Calculated properties

O2 on bare Ge(111)-(2×2) featuring adatoms and rest atoms, intact molecule, surface coverage 0.60 nm^-2 by r²SCAN+rVV10 (remark: at best metastable, as a reacted form is lower in r2SCAN+rVV10; a bond of the surface opens) → shortest bond from adsorbate O to surface Ge 1.90 Å, largest change in O-O bond length on adsorption 0.253 Å